Relaxed structures from a DFT study of these cases:
- C on O's site with added H near the interface of amorphous HfO2 on amorphous InGaZnO4
- C on O's site near the interface of amorphous HfO2 on amorphous InGaZnO4

They can include metastable forms and reference structures, such as a clean host or a free molecule. Learned potentials proposed many of the starting structures, and made any amorphous part.

A periodic cell (CGa20HHf40In20O159Zn20, charge +7), relaxed in r2SCAN:
261
Lattice="11 0 0 0 11 0 0 0 26.3517" pbc="T T T"
In 1.824 9.328 0.015
O 7.67 0.936 0.105
O 5.973 8.511 0.164
O 5.022 0.064 0.39
In 9.312 2.312 0.706
Ga 0.99 4.345 0.672
O 3.31 7.901 0.667
Zn 5.126 2.013 0.934
O 10.043 6.126 0.984
O 0.124 8.455 1.097
O 4.147 4.948 1.627
Zn 6.781 7.512 1.645
In 4.515 9.453 1.601
O 7.158 5.565 1.684
O 1.503 5.591 1.843
In 9.522 9.683 1.816
In 2.013 1.079 1.931
Zn 7.222 0.81 1.998
O 1.052 2.936 2.019
O 6.672 2.673 2.074
O 2.459 10.043 2.088
Ga 0.33 6.956 2.278
O 3.835 1.947 2.426
Ga 8.869 5.625 2.378
O 9.174 0.69 2.521
O 9.361 3.736 2.469
Zn 5.76 4.465 2.523
In 3.323 6.691 2.471
O 8.46 7.996 2.477
Zn 3.003 3.777 2.645
O 5.202 7.779 2.79
O 6.189 10.341 2.803
O 1.643 7.723 3.312
Zn 7.85 3.1 3.492
O 10.267 6.057 3.621
In 0.218 3.999 3.748
Ga 1.416 9.515 3.671
O 10.436 9.45 3.795
O 1.248 0.506 3.934
C 5.718 10.756 3.936
Zn 4.498 2.112 4.28
O 5.122 3.908 4.268
O 6.157 0.884 4.361
O 2.186 4.09 4.378
O 7.628 6.177 4.446
In 10.176 0.53 4.498
O 4.834 10.09 4.548
In 9.116 7.767 4.575
O 3.688 6.745 4.675
In 5.802 7.51 4.811
H 7.495 0.568 4.937
O 10.508 2.592 5.136
O 7.709 3.394 5.294
O 7.402 8.839 5.348
O 2.07 9.398 5.423
In 3.795 4.859 5.535
O 8.22 0.531 5.628
O 3.831 1.317 5.917
Ga 7.298 5.094 5.925
Ga 2.938 7.858 5.95
In 1.828 0.551 6.094
O 5.681 5.871 6.298
O 10.856 10.701 6.4
O 9.936 7.537 6.493
Ga 7.707 2.113 6.563
O 4.642 8.46 6.551
Ga 4.505 10.392 6.552
Ga 7.563 9.983 6.717
Ga 10.671 3.071 6.923
Zn 0.442 8.723 6.865
O 1.867 7.236 7.262
Zn 4.283 2.553 7.383
O 0.146 4.759 7.385
O 6.062 10.795 7.42
O 3.375 4.295 7.453
O 8.372 4.959 7.453
O 0.931 1.858 7.606
O 6.3 2.559 7.641
Ga 9.849 6.082 7.594
O 3.038 10.635 7.634
O 9.166 2.228 7.717
Zn 5.372 7.098 7.826
Zn 1.873 5.452 8.057
O 8.628 10.053 8.163
In 10.315 0.332 8.37
O 7.099 7.082 8.689
O 0.657 9.436 8.781
In 7.761 3.548 9.033
Zn 5.886 0.996 9.054
Zn 1.894 2.125 9.193
Ga 2.473 9.889 9.199
O 3.893 2.56 9.336
O 4.5 6.24 9.31
O 10.207 6.742 9.346
In 8.071 8.61 9.513
Ga 4.192 4.395 9.718
O 3.754 8.759 9.862
O 2.324 5.318 10.047
Ga 0.08 8.288 10.13
O 2.155 0.332 10.241
O 7.247 1.802 10.165
O 6.128 4.358 10.208
O 10.105 0.843 10.334
Ga 3.18 7.048 10.524
O 9.09 3.944 10.577
In 6.321 6.493 10.63
O 5.037 0.367 10.664
Ga 9.689 5.667 10.812
O 6.534 8.737 10.937
O 9.55 9.005 10.864
O 1.438 2.618 10.964
O 1.544 7.856 11.117
Ga 4.919 9.613 11.098
In 8.346 0.514 11.344
In 3.52 1.615 11.377
Zn 0.655 0.535 11.501
Ga 1.737 4.3 11.582
O 8.244 6.489 11.572
O 3.745 3.899 11.691
Zn 6.764 3.203 11.761
O 0.057 5.129 11.907
O 4.545 6.705 11.889
In 9.856 3.146 12.431
O 0.483 9.935 12.62
O 7.982 2.081 12.822
In 8.785 8.415 12.799
O 4.334 9.399 12.792
Ga 4.465 5.142 12.855
Ga 1.187 8.288 13.027
O 10.951 1.562 13.141
O 6.204 4.482 13.145
O 8.135 10.443 13.064
O 2.964 1.009 13.267
O 10.542 7.414 13.405
O 1.528 3.926 13.472
O 2.087 6.652 13.501
Zn 5.593 8.205 13.517
Zn 7.788 5.714 13.653
O 7.277 7.546 13.838
O 9.443 4.557 13.931
Zn 10.555 10.749 14.021
Hf 0.325 5.604 14.107
Zn 3.343 10.262 14.189
Hf 1.652 2.109 14.344
Hf 7.641 0.902 14.668
O 4.211 5.375 14.658
O 1.932 8.819 14.79
O 5.856 2.218 15.045
Hf 3.025 7.023 15.313
O 4.74 8.075 15.276
Hf 5.685 4.18 15.355
O 9.259 10.931 15.401
O 0.924 0.309 15.534
O 7.339 5.19 15.62
O 8.67 2.361 15.697
O 3.088 2.612 15.741
O 6.353 10.789 15.739
O 0.358 2.853 15.768
O 10.246 5.981 15.838
O 1.69 5.486 15.874
O 3.763 10.564 16.057
Hf 9.141 4.307 16.155
Hf 4.638 1.264 16.436
Hf 10.281 1.269 16.628
Hf 5.722 9.096 16.714
Hf 1.182 9.607 16.703
O 7.392 8.037 16.934
O 2.301 7.758 17.135
O 10.707 8.187 17.121
Hf 1.82 3.392 17.301
O 5.388 4.319 17.303
Hf 0.545 6.341 17.414
O 10.825 4.251 17.61
O 10.449 10.558 17.814
O 8.254 4.651 17.942
O 4.961 7.366 17.864
O 5.843 1.469 18.012
Hf 6.664 6.138 18.084
Hf 8.946 8.74 18.091
O 3.439 2.302 18.204
O 2.252 10.183 18.237
O 1.008 1.818 18.254
O 9.318 1.975 18.282
O 2.059 5.118 18.541
O 5.06 9.866 18.547
O 7.905 10.388 18.571
Hf 3.473 8.437 18.918
Hf 5.166 3.228 19.064
O 8.039 7.185 19.174
Hf 9.719 3.809 19.268
O 10.531 6.068 19.296
Hf 2.453 0.827 19.487
Hf 9.556 0.423 19.581
Hf 6.228 0.225 19.681
O 5.798 5.289 19.707
O 1.603 7.736 19.681
O 9.91 8.821 19.987
O 6.76 2.537 20.124
O 4.461 1.237 20.309
Hf 1.315 5.708 20.324
O 0.413 0.159 20.529
O 2.859 9.898 20.544
O 8.578 4.831 20.572
O 4.2 7.577 20.635
O 9.596 2.203 20.739
O 4.04 3.827 20.674
O 0.372 3.97 20.671
Hf 9.205 6.775 20.838
O 7.998 0.207 20.897
Hf 0.753 9.099 20.972
O 2.152 1.95 21.227
Hf 4.576 5.668 21.445
O 5.878 9.924 21.399
Hf 7.394 3.613 21.654
Hf 0.283 2.211 21.795
O 0.1 7.013 21.752
O 7.79 7.859 21.842
O 2.475 5.899 21.969
Hf 3.979 2.266 22.135
Hf 4.071 9.234 22.065
Hf 7.793 9.848 22.332
O 6.35 5.265 22.361
O 2.007 8.652 22.615
O 9.89 9.623 22.597
O 3.859 0.152 22.808
O 6.017 2.423 22.788
O 8.862 5.748 22.884
O 4.047 4.231 23.077
O 8.525 2.995 23.214
O 4.942 7.514 23.186
Hf 7.155 6.814 23.45
Hf 1.441 6.913 23.371
O 0.478 0.851 23.468
O 0.242 3.425 23.486
O 8.316 0.2 24.006
O 3.042 2.142 24.125
O 7.102 8.817 24.07
Hf 9.627 4.465 24.243
Hf 10.241 10.529 24.339
O 5.912 0.316 24.418
Hf 7.103 2.026 24.445
O 10.946 6.145 24.624
Hf 3.928 0.376 24.798
O 2.888 6.273 24.767
O 0.37 8.807 24.888
O 3.541 9.377 24.864
Hf 1.066 2.149 24.989
Hf 3.969 4.268 24.973
O 8.251 6.483 25.243
Hf 4.409 7.505 25.19
O 5.513 5.761 25.251
O 5.385 2.857 25.561
O 8.158 3.565 25.603
Hf 6.991 10.102 25.61
Hf 9.95 7.444 25.817
O 10.575 0.976 25.94
O 2.284 3.649 25.945
O 10.691 3.602 25.988
O 2.174 0.551 26.124
O 8.96 9.39 26.082
Zn 7.062 5.051 26.16

A periodic cell (CGa20HHf40In20O159Zn20, charge +7), relaxed in r2SCAN:
261
Lattice="11 0 0 0 11 0 0 0 26.3517" pbc="T T T"
In 1.872 9.338 0.023
O 7.718 0.939 0.085
O 6.029 8.526 0.198
O 5.079 0.076 0.419
Ga 0.996 4.39 0.618
In 9.363 2.275 0.696
O 3.374 7.947 0.689
Zn 5.129 2.025 0.935
O 10.092 6.096 0.945
O 0.149 8.437 1.09
O 4.189 5.008 1.592
O 7.21 5.574 1.704
Zn 6.829 7.52 1.685
In 4.582 9.502 1.661
O 1.562 5.64 1.762
In 9.574 9.699 1.806
In 1.99 1.092 1.93
Zn 7.265 0.84 1.978
O 6.691 2.71 2.001
O 1.049 2.971 1.97
O 2.491 10.059 2.096
Ga 8.95 5.454 2.257
Ga 0.357 6.942 2.267
O 3.801 1.998 2.39
O 9.224 0.682 2.479
O 9.351 3.623 2.477
Zn 2.987 3.837 2.543
Zn 5.765 4.475 2.512
In 3.341 6.733 2.465
O 8.451 8.101 2.527
O 5.233 7.827 2.829
O 6.289 10.446 2.916
O 1.626 7.726 3.336
Zn 7.741 3.04 3.52
O 10.255 5.972 3.559
Ga 1.428 9.544 3.662
In 0.217 3.89 3.752
O 10.453 9.416 3.82
O 1.173 0.523 3.898
C 5.765 10.96 4.01
O 6.079 1.128 4.345
Zn 4.362 2.185 4.276
O 5.133 3.947 4.261
O 2.199 4.079 4.308
H 7.381 9.489 4.446
In 10.1 0.49 4.543
In 9.218 7.664 4.53
O 7.574 6.296 4.595
O 4.96 10.2 4.646
O 3.659 6.733 4.662
In 5.743 7.446 4.847
O 10.552 2.547 5.176
O 7.814 3.491 5.287
O 7.441 8.959 5.26
O 2.257 9.5 5.324
In 3.754 4.845 5.526
O 8.247 0.559 5.607
O 3.754 1.38 5.928
Ga 2.903 7.888 5.908
Ga 7.259 5.108 5.992
In 1.802 0.566 6.087
Ga 7.689 2.096 6.441
O 5.61 5.827 6.351
O 10.904 10.627 6.419
O 9.881 7.513 6.498
O 4.641 8.434 6.529
Ga 4.47 10.382 6.551
Ga 7.594 10.216 6.679
Zn 0.365 8.706 6.943
Ga 10.633 3.076 6.951
O 1.811 7.271 7.204
Zn 4.275 2.591 7.383
O 3.292 4.301 7.436
O 0.11 4.77 7.393
O 8.32 4.977 7.519
O 6.021 10.749 7.465
O 0.879 1.844 7.632
O 6.289 2.549 7.564
Ga 9.802 6.074 7.63
O 3.017 10.627 7.644
O 9.118 2.244 7.708
Zn 5.304 7.09 7.852
Zn 1.836 5.484 8.061
O 8.654 10.007 8.111
In 10.288 0.348 8.361
O 7.039 7.089 8.696
O 0.62 9.429 8.823
Zn 5.823 0.996 9.043
In 7.725 3.495 9.005
Zn 1.867 2.132 9.197
Ga 2.435 9.893 9.209
O 3.865 2.574 9.336
O 4.446 6.235 9.335
O 10.174 6.73 9.371
In 7.974 8.659 9.479
Ga 4.149 4.397 9.756
O 3.704 8.753 9.883
O 7.202 1.772 10.137
O 2.273 5.324 10.063
O 6.088 4.347 10.204
Ga 0.014 8.295 10.164
O 2.112 0.336 10.25
O 10.063 0.84 10.33
O 8.984 3.936 10.618
In 6.288 6.485 10.637
Ga 3.133 7.045 10.562
O 4.981 0.372 10.668
Ga 9.622 5.654 10.825
O 9.46 9.002 10.849
O 6.484 8.736 10.945
O 1.408 2.623 10.971
O 1.491 7.857 11.132
Ga 4.874 9.618 11.103
In 8.303 0.513 11.337
In 3.472 1.626 11.385
Zn 0.61 0.532 11.508
Ga 1.684 4.304 11.604
O 8.192 6.48 11.607
Zn 6.754 3.235 11.747
O 3.7 3.91 11.717
O 10.994 5.114 11.915
O 4.518 6.704 11.91
In 9.797 3.146 12.454
O 0.39 9.913 12.607
O 7.905 2.067 12.822
In 8.723 8.403 12.781
O 4.311 9.411 12.806
Ga 4.453 5.14 12.876
Ga 1.132 8.277 13.027
O 8.04 10.431 13.043
O 10.862 1.539 13.142
O 6.191 4.485 13.168
O 2.87 1.019 13.257
O 10.487 7.405 13.409
O 1.441 3.902 13.495
O 2.054 6.626 13.473
Zn 5.571 8.234 13.546
Zn 7.765 5.723 13.715
O 7.244 7.556 13.882
O 9.412 4.543 13.967
Zn 10.424 10.717 13.992
Hf 0.286 5.613 14.121
Zn 3.3 10.28 14.162
Hf 1.561 2.086 14.366
Hf 7.503 0.885 14.643
O 4.216 5.378 14.683
O 1.911 8.796 14.751
O 5.746 2.197 15.048
Hf 3.019 7.026 15.283
O 4.73 8.111 15.32
Hf 5.685 4.165 15.376
O 9.103 10.869 15.38
O 0.792 0.298 15.488
O 8.547 2.323 15.674
O 7.348 5.16 15.672
O 6.163 10.758 15.703
O 2.983 2.585 15.763
O 0.227 2.82 15.806
O 1.674 5.522 15.851
O 10.227 5.963 15.873
O 3.43 10.645 16.051
Hf 9.177 4.245 16.174
Hf 4.548 1.211 16.452
Hf 10.144 1.189 16.563
Hf 1.29 9.656 16.669
Hf 5.838 8.999 16.75
O 7.501 7.972 16.913
O 2.383 7.765 17.126
O 10.795 8.204 17.104
Hf 1.782 3.343 17.348
O 5.387 4.298 17.323
Hf 0.582 6.349 17.413
O 10.859 4.265 17.633
O 10.462 10.553 17.792
O 5.066 7.345 17.901
O 5.841 1.442 17.987
O 8.293 4.598 17.967
Hf 6.741 6.075 18.103
Hf 9.029 8.715 18.088
O 3.45 2.253 18.195
O 9.325 1.965 18.257
O 2.247 10.162 18.3
O 1.011 1.841 18.397
O 2.096 5.094 18.534
O 5.075 9.868 18.495
O 7.931 10.346 18.527
Hf 3.525 8.423 18.918
Hf 5.182 3.184 19.057
O 8.097 7.158 19.177
Hf 9.77 3.779 19.28
O 10.578 6.069 19.309
Hf 2.483 0.808 19.524
Hf 9.624 0.407 19.563
Hf 6.274 0.22 19.651
O 5.881 5.223 19.736
O 1.664 7.709 19.675
O 9.967 8.816 19.98
O 6.791 2.492 20.105
O 4.495 1.226 20.311
Hf 1.361 5.69 20.321
O 0.458 0.128 20.551
O 8.641 4.806 20.595
O 4.258 7.555 20.635
O 2.919 9.87 20.558
O 9.653 2.17 20.717
O 4.067 3.813 20.674
O 0.411 3.964 20.692
O 8.053 0.175 20.855
Hf 9.253 6.764 20.851
Hf 0.817 9.073 20.964
O 2.191 1.932 21.259
Hf 4.616 5.652 21.446
O 5.918 9.928 21.378
Hf 7.389 3.616 21.622
Hf 0.32 2.198 21.798
O 0.154 7.017 21.752
O 7.819 7.864 21.829
O 2.521 5.889 21.971
Hf 4.017 2.257 22.144
Hf 4.129 9.226 22.075
Hf 7.833 9.851 22.319
O 6.388 5.268 22.377
O 2.06 8.645 22.62
O 9.916 9.599 22.609
O 3.909 0.145 22.817
O 6.049 2.41 22.778
O 8.914 5.788 22.884
O 4.09 4.228 23.085
O 8.541 3.022 23.181
O 4.986 7.52 23.203
Hf 7.194 6.828 23.447
Hf 1.496 6.909 23.372
O 0.512 0.845 23.471
O 0.271 3.415 23.482
O 8.357 0.217 23.987
O 3.073 2.132 24.124
O 7.135 8.829 24.066
Hf 9.656 4.462 24.221
Hf 10.275 10.521 24.335
O 5.952 0.319 24.433
Hf 7.141 2.032 24.437
O 10.995 6.136 24.62
Hf 3.972 0.38 24.805
O 2.936 6.291 24.785
O 0.425 8.806 24.889
O 3.589 9.384 24.872
Hf 1.107 2.144 24.984
Hf 4.009 4.284 24.98
O 8.288 6.491 25.245
Hf 4.459 7.522 25.214
O 5.554 5.771 25.261
O 5.411 2.857 25.552
O 8.191 3.571 25.589
Hf 7.038 10.103 25.613
Hf 9.996 7.451 25.791
O 10.635 0.955 25.947
O 2.309 3.669 25.927
O 10.708 3.593 25.964
O 2.22 0.556 26.129
O 9.012 9.393 26.055
Zn 7.095 5.052 26.157

A periodic cell (CGa20HHf40In20O159Zn20, charge +7), relaxed in r2SCAN:
261
Lattice="11 0 0 0 11 0 0 0 26.3517" pbc="T T T"
In 1.885 9.357 0.032
O 7.723 0.959 0.081
O 6.029 8.538 0.18
O 5.088 0.079 0.409
Ga 0.839 4.549 0.637
In 9.34 2.318 0.739
O 3.389 7.975 0.687
Zn 5.152 2.018 0.942
O 10.256 5.937 0.991
O 0.226 8.376 1.2
O 4.23 4.906 1.453
Zn 6.872 7.503 1.605
O 7.228 5.557 1.673
In 4.605 9.511 1.66
O 1.666 5.668 1.85
In 9.588 9.634 1.849
In 1.93 1.132 1.893
O 0.998 3.029 1.946
Zn 7.313 0.832 1.986
O 6.731 2.682 1.992
O 2.488 10.095 2.081
O 3.769 1.99 2.333
Zn 5.795 4.451 2.445
Ga 8.947 5.598 2.394
In 3.479 6.675 2.361
Ga 0.483 6.956 2.443
O 8.618 7.824 2.4
O 9.249 0.639 2.492
Zn 2.945 3.84 2.473
O 9.333 3.693 2.555
O 5.3 7.8 2.759
O 6.383 10.366 2.823
Zn 7.725 3.079 3.545
O 1.754 7.781 3.548
O 10.374 6.004 3.656
Ga 1.468 9.63 3.657
In 0.222 3.869 3.783
O 10.464 9.384 3.838
O 1.123 0.542 3.879
C 5.874 10.832 3.937
Zn 4.427 2.089 4.167
O 5.223 3.842 4.191
O 6.148 1.006 4.301
O 2.24 3.988 4.302
O 7.701 6.088 4.423
O 3.789 6.574 4.494
O 5.048 10.065 4.532
In 10.04 0.443 4.55
In 9.166 7.684 4.587
In 5.833 7.452 4.787
O 10.584 2.487 5.212
O 7.447 8.693 5.337
O 2.466 9.609 5.274
O 7.802 3.357 5.354
In 3.862 4.75 5.455
Ga 2.784 7.753 5.528
O 8.241 0.426 5.691
O 3.736 1.302 5.799
Ga 7.338 5.048 5.925
In 1.732 0.656 6.066
O 5.698 5.787 6.254
Ga 4.198 10.209 6.287
O 4.499 8.303 6.401
O 10.925 10.566 6.419
Ga 7.652 1.952 6.484
O 9.872 7.511 6.553
Ga 7.603 9.951 6.595
O 1.778 7.187 6.933
Zn 0.402 8.649 6.948
Ga 10.582 3.055 6.974
Zn 4.207 2.471 7.292
O 3.365 4.259 7.39
O 0.109 4.736 7.408
O 5.872 10.469 7.365
O 8.334 4.956 7.51
O 6.233 2.352 7.596
Ga 9.818 6.054 7.636
O 3.013 10.714 7.637
O 0.836 1.826 7.656
O 9.085 2.206 7.739
Zn 5.264 7.041 7.723
Zn 1.877 5.463 7.926
H 5.695 9.799 8.046
O 8.514 10.044 8.166
In 10.229 0.285 8.342
O 6.981 7.143 8.623
O 0.651 9.371 8.815
In 7.745 3.487 8.998
Zn 5.658 1.245 9.19
Zn 1.865 2.069 9.197
O 4.428 6.232 9.243
Ga 2.454 9.912 9.172
O 3.883 2.523 9.291
O 10.152 6.741 9.379
In 8.08 8.55 9.505
Ga 4.15 4.383 9.656
O 3.727 8.763 9.837
O 2.27 5.305 9.971
O 6.086 4.355 10.118
O 7.173 1.834 10.227
Ga 0.063 8.268 10.189
O 2.107 0.309 10.269
O 10.033 0.804 10.317
Ga 3.145 7.033 10.488
O 8.999 3.927 10.624
In 6.263 6.493 10.554
O 4.954 0.361 10.715
Ga 9.628 5.644 10.834
O 6.503 8.757 10.898
O 9.523 8.998 10.877
O 1.421 2.609 10.959
O 1.537 7.826 11.144
Ga 4.878 9.592 11.117
In 8.277 0.496 11.351
In 3.436 1.617 11.428
Zn 0.577 0.501 11.487
Ga 1.703 4.308 11.541
O 8.177 6.503 11.537
O 3.709 3.906 11.646
Zn 6.784 3.236 11.743
O 4.509 6.684 11.83
O 0.027 5.116 11.896
In 9.835 3.129 12.458
O 0.442 9.914 12.627
O 7.977 2.069 12.843
Ga 4.443 5.139 12.827
In 8.772 8.421 12.813
O 4.307 9.364 12.813
O 10.963 1.555 13.14
O 6.178 4.477 13.116
Ga 1.176 8.284 13.051
O 8.081 10.432 13.079
O 2.961 1 13.323
O 10.525 7.398 13.392
O 1.525 3.929 13.454
O 2.071 6.657 13.524
Zn 7.758 5.706 13.635
Zn 5.603 8.226 13.556
O 9.43 4.566 13.93
O 7.274 7.541 13.852
Zn 10.571 10.757 14.05
Hf 0.319 5.598 14.111
Zn 3.344 10.252 14.225
Hf 1.647 2.129 14.365
O 4.206 5.398 14.632
Hf 7.632 0.915 14.684
O 1.917 8.828 14.809
O 5.849 2.236 15.066
Hf 3.015 7.034 15.331
O 4.733 8.089 15.307
Hf 5.657 4.197 15.369
O 9.256 10.948 15.408
O 0.92 0.323 15.555
O 7.325 5.182 15.596
O 8.668 2.376 15.709
O 3.087 2.635 15.759
O 0.352 2.871 15.775
O 10.247 5.99 15.838
O 6.34 10.808 15.764
O 1.692 5.489 15.89
O 3.758 10.572 16.091
Hf 9.123 4.327 16.161
Hf 4.636 1.278 16.458
Hf 10.275 1.289 16.643
Hf 1.176 9.623 16.736
Hf 5.707 9.118 16.751
O 7.382 8.063 16.963
O 10.695 8.203 17.142
O 2.289 7.774 17.156
Hf 1.815 3.416 17.321
O 5.378 4.35 17.319
Hf 0.535 6.355 17.425
O 10.819 4.273 17.62
O 10.443 10.579 17.831
O 8.246 4.691 17.948
O 4.952 7.399 17.9
O 5.832 1.495 18.034
Hf 6.657 6.17 18.124
Hf 8.94 8.766 18.12
O 3.43 2.336 18.231
O 1.003 1.839 18.269
O 9.313 2.003 18.293
O 2.242 10.207 18.269
O 2.053 5.144 18.557
O 5.056 9.9 18.584
O 7.902 10.418 18.599
Hf 3.466 8.469 18.957
Hf 5.155 3.256 19.088
O 8.037 7.213 19.203
Hf 9.72 3.839 19.283
O 10.535 6.095 19.312
Hf 2.453 0.857 19.519
Hf 9.556 0.456 19.598
Hf 6.228 0.26 19.718
O 5.8 5.319 19.736
O 1.605 7.77 19.722
O 9.909 8.847 20.015
O 6.762 2.56 20.132
O 4.462 1.283 20.337
Hf 1.32 5.738 20.346
O 0.412 0.192 20.553
O 8.581 4.858 20.59
O 2.861 9.941 20.581
O 9.597 2.236 20.745
O 4.05 3.872 20.714
O 0.372 3.997 20.68
O 4.203 7.622 20.668
O 8.013 0.23 20.928
Hf 9.215 6.798 20.863
Hf 0.742 9.132 21.018
O 2.155 1.989 21.254
O 5.891 9.963 21.441
Hf 4.592 5.718 21.491
Hf 7.394 3.633 21.665
Hf 0.281 2.236 21.813
O 0.109 7.031 21.78
O 7.802 7.877 21.868
O 2.487 5.927 21.991
Hf 4.077 9.287 22.102
Hf 3.979 2.33 22.173
O 6.377 5.295 22.382
Hf 7.823 9.86 22.355
O 9.945 9.627 22.623
O 2.011 8.685 22.651
O 3.864 0.219 22.839
O 6.022 2.45 22.802
O 8.886 5.78 22.91
O 4.066 4.291 23.133
O 8.541 3.003 23.209
O 4.965 7.55 23.184
Hf 1.466 6.936 23.399
O 0.481 0.888 23.497
O 0.259 3.457 23.486
Hf 7.194 6.823 23.494
O 8.366 0.195 24.025
O 7.14 8.824 24.098
O 3.056 2.211 24.179
Hf 9.633 4.465 24.248
O 5.956 0.316 24.422
Hf 10.283 10.538 24.377
Hf 7.121 2.042 24.457
O 10.992 6.139 24.668
Hf 3.975 0.439 24.823
O 2.925 6.356 24.799
O 3.591 9.429 24.862
Hf 1.079 2.2 25.016
Hf 3.964 4.309 25.039
O 0.406 8.8 24.962
O 5.571 5.814 25.228
Hf 4.469 7.564 25.183
O 8.326 6.496 25.299
O 5.374 2.847 25.552
O 8.151 3.576 25.592
Hf 7.047 10.121 25.631
O 2.19 3.813 25.928
Hf 10.033 7.407 25.907
O 10.635 0.965 25.992
O 10.654 3.576 25.96
O 2.214 0.588 26.125
O 9.019 9.368 26.133
Zn 7.081 5.059 26.159
